DFT results

- B2 RuSc (Pm-3m, #221), +1% biaxial strain in the (001) plane: r²SCAN lowest zone-center optical phonon frequency (negative if imaginary) 207.8 cm⁻¹
- AlB2-type B2Y, -1.2% biaxial strain in the (0001) plane: GGA-PBE (ρλ)_ab 9.968 10⁻¹⁶ Ω m², ρ_0 × λ (∥ c) 14.05 10⁻¹⁶ Ω m², strain energy E_s 4.334 meV/atom, average in-plane stress (tensile positive) -4.746 GPa
- B1 BaSe, -0.5% uniaxial strain along [110]: vdW-DF-C09 (remark: doubtful) effective mass of electrons 0.36 m_e
- chalcopyrite-type LiN2P, +2% uniaxial strain along [100]: GGA-PBEsol Hill-averaged shear modulus G_H 97.22 GPa, VRH-averaged elastic modulus E 234.1 GPa, strain energy E_s 2.148 meV/atom, σ (uniaxial, tension positive) 3.787 GPa, Poisson's ratio from the Hill-averaged bulk and shear moduli 0.204
- rock-salt OSr, at 3 GPa: HSE06@PBE calculated bandgap energy 5.01 eV [lab value: OSr (Fm-3m) at ambient pressure: band gap 5.7 eV]
- hexagonal Na3P: GGA-PBEsol ρ 1.800 g cm⁻³, mean nearest-neighbour distance 2.869 angstrom, unit-cell edge length a 4.926 angstrom, c lattice constant 8.774 angstrom, d_avg (Na site to first-shell neighbours) 3.134 angstrom [lab value: density 1.75 g/cm³ (X-ray density), a = 4.99 Å (Na3As type)]
- zinc-blende AlP (F-43m, #216), +0.5% biaxial strain in the (001) plane: GGA-PBEsol (remark: without LO-TO splitting) highest-frequency Γ mode without LO–TO splitting 433 cm⁻¹ [lab value: unstrained AlP (zincblende, F-43m): zone-centre TO phonon 440.5 cm⁻¹ (300 K)]
- Ti2CGe MAX phase (P63/mmc): DFT-LDA N(E) within ~0.2 eV of E_F 0.387 states/eV per atom
- WMoCSi (P3m1): MACE-MPA-0 (machine-learned potential) C44 88.05 GPa, Poisson's ratio from the Hill-averaged bulk and shear moduli 0.335, isotropic aggregate V_P 5.710 km/s, transverse elastic wave velocity in the polycrystal 2.843 km/s, elastic Debye temperature θ_D 409.6 K
- CsCl-type CaTl: DFT-LDA (remark: without LO-TO splitting) highest-frequency Γ mode without LO–TO splitting 141 cm⁻¹
- Cu3Au-type Cu3Pt, +2.4% uniaxial strain along [001], other dimensions held: PET-OMat-S (machine-learned potential) lowest zone-center optical phonon frequency (negative if imaginary) 124.9 cm⁻¹
- CTiW (R3m, #160): MACE-MPA-0 (machine-learned potential) (remark: doubtful: the cell is unstable against strain in DFT) C44 5.89 GPa, Poisson's ratio from the Hill-averaged bulk and shear moduli 0.417
- PbFCl-type BaFI: HSE06@PBE calculated minimum direct band gap 4.812 eV
- BaBiLi (P63/mmc, #194): MS2 calculated minimum direct band gap 0.688 eV
- K4HI3 (Pm-3m): GGA-PBEsol bulk modulus B 12 GPa
- B2InN2P (P3m1, #156): GGA-PBEsol lowest zone-center optical phonon frequency (negative if imaginary) 49.17 cm⁻¹